Calculated properties

According to r2SCAN meta-GGA, the N_Al-derived rearranged defect in RuAl in Pm-3m, #221 (remark: not checked against measurements; a host atom left its site as it relaxed) has a formation energy above that of the most favorable N site, at the Ru-rich extreme where the formation energy of a native defect falls to zero of 1.72 eV, a formation energy above that of the most favorable N site, at the Al-rich extreme where the formation energy of a native defect falls to zero of 2.66 eV and a formation energy relative to the most stable N site, at the midpoint of the chemical potential range of 2.19 eV.
At the RPBE//rev-vdW-DF2 level, the reaction SiH4* → SiH3* + H* on Si-terminated CoSi2(111) precovered with 2.7 Me-amd per nm² (1.49 nm² cell, Me-amd: N,N'-dimethylacetamidinate) (remark: not checked against measurements; the layer rearranges into a lower form than its reference; the layer has a lower arrangement that the search missed) shows a reaction energy E_rxn, non-interacting separate adsorbates of -0.92 eV.
At the PBEsol at r²SCAN's lattice level, a P–P defect pair (P_N–P_N) in GaN (charge 0, Cs symmetry, local vibrational mode: the 2nd highest of 4, in a phonon gap) (remark: its lab check passed, but had no case like this) shows a ν_harm of 470 cm^-1.
According to CCSD(T)//ωB97X-D3(BJ), the gas-phase reaction MoO2Br2 + CH3C(O)OH → MoO2(CH3C(O)O)Br + HBr (remark: the same calculation in ωB97M-V missed its lab check on activation energies; its basis overbinds saddles with such heavy atoms, so the barrier is probably too low) has an activation enthalpy at 298 K relative to the separated reactants on the singlet surface of 28.1 kJ/mol.
At the PBE0-D3(BJ)/SMD//B3LYP-D4 level, the aqueous HF + HCl etch step that breaks the Si-N bond of the SiCN model cluster Si(CH3)2(NH2)-NHSiH3 (microsolvated by 3 additional H2O, c(preassociated etchant) = 1 mol/L, associative path) (remark: this method missed its lab check) shows a ΔG(separated reactants → reactant complex) at 25 °C of -46.4 kJ/mol, a ΔG‡(TS1) relative to separated reactants (Si–F formation + 3 H transfers, 25 °C) of -6.0 kJ/mol, a relative Gibbs energy of intermediate 1 (adduct, 25 °C, separated reactants = 0) of -34.3 kJ/mol, a free energy of intermediate 2 (an adduct) with respect to the isolated reactants at 25 °C of -66.9 kJ/mol and a free energy of the product complex with respect to the isolated reactants at 25 °C of -90.9 kJ/mol.
According to r²SCAN+rVV10, the reaction ZrCl4 → ZrCl3* + Cl* (dissociative adsorption) on adsorbate-free Ge(100) reconstructed p(2×2) with buckled dimers (periodic surface cell, 1.28 nm²) (remark: not checked against measurements) has an adsorption energy before reaction, E(adsorbed) − E(separated) of -1.18 eV, an overall reaction energy, from the separated reactants to the product of -1.01 eV and an E_rxn at the most stable site found (product vs. separated reactants) of -1.14 eV.
According to r²SCAN ΔSCF, an N atom (bonded to 1 Si at 1.86 Å and 5 Ti at 2.10 to 2.45 Å; bonded to the added Si; 0.9 Å into the electrode from the electrode's outer plane that the polarization points towards) at Si on Ti's site (in the electrode's outer plane that the polarization points towards) in a stack of orthorhombic Hf0.5Zr0.5O2 thin film between (111)-oriented TiN electrodes, with 5.6 additional oxygen atoms per square nanometer (remark: atoms' shifts narrowly missed their lab check; one small model of the interface; the oxide has a head-to-head domain wall) has a N 1s XPS peak position in binding energy (E_F = 0, calibrated to one measured peak) of 397.54 eV and a N 1s core-level shift (CLS) referenced to the mean binding energy within the electrode in the absence of the defect of 0.56 eV.
According to PBE0-D3(BJ)/SMD//B3LYP-D4 with no outer waters, the aqueous conversion of [Bi(SO4)(OH)(H2O)5] (distorted pentagonal bipyramidal, singlet, ligand bound by 1 sulfuryl O) to [Bi(SO4)(OH)(H2O)3] (octahedral, singlet, ligand bound by 2 sulfuryl O) (balanced by liquid water; ligand, in any protonation state: sulfate) (remark: not checked against measurements) has a standard Gibbs free energy change at 25 °C of -5.2 kJ/mol.
According to r²SCAN+rVV10, the etch step PF3(g) → F (on 1 Ga) + PF2 (on 1 P) (PF3 breaking its P-F bond) on bare GaP(110) (1.25 nm² cell) has a Bader charge of the reacting Ga atom at the transition state of 1.17 e, a Bader charge of the reacting P atom at the transition state of 1.86 e and a Bader charge of the reacting F atom at the transition state of -0.74 e.
At the RPBE at r²SCAN's lattice level, a native C interstitial (C_i) in zinc-blende SiC (3C polytype, charge 0, D2d symmetry, local vibrational mode: the 2nd highest of 2, 2-fold degenerate) (remark: the ground state's spin is unsure) shows a ν_harm of 1015 cm^-1.
At the r²SCAN+rVV10 with HSE06 band edges level, substitutional Be on the Bi site (Be_Bi) in rhombohedral Bi2Se3 in R-3m, #166 (each chemical potential set to the energy per atom of the pure element) (remark: not checked against measurements) shows a formation energy for E_F in the middle of the band gap of 0.20 eV and a lowest-formation-energy charge state at midgap of -1 e.
At the HSE06 (relaxed in HSE06) level, a-Sn-Zn-O (Sn:Zn = 1:2) containing an H_i defect (154-atom model no. 5) (remark: a learned potential made the glass; the activation energy is too high, to judge by measurements on In-Ga-Zn oxides) shows an E_m (long-range, from the deepest site), q = +1 of 1.22 eV.